AlGa$_2$O$_6$Sc in Cm
functional: GGA-PBE
remark: doubtful: it includes the strain energy of another functional's geometry
energy relative to the composition-weighted average of ScGa$_3$O$_6$ and ScAl$_3$O$_6$ in their Cm forms: 2.213 meV atom⁻¹